compound  case  method  remark  ²⁹Si a_iso [MHz]  anisotropic ²⁹Si hyperfine constant b (A∥ = a + 2b) [MHz]
4H-silicon carbide  Ca atom occupying a Si lattice site (CaSi), 4H polytype, charge 0, spin 1, on the quasi-cubic site of Si, about Cs symmetry, nucleus: Si with 4 C at 1.85 to 1.88 Å, 1.85 Å from the atom with the most spin, mean of 2 alike  PBEsol on HSE06 geometries  the isotropic part lacks core polarization  8.39  0.04
diamond cubic silicon  Co–Sn complex (Co_i–Sn_Si), charge +1, spin 1, about C2v symmetry, nucleus: Si with 4 Si at 2.35 to 2.39 Å and 1 Co at 2.76 Å, 2.76 Å from the atom with the most spin, mean of 4 alike  PBEsol on HSE06 geometries  the isotropic part lacks core polarization  -6.87  -1.94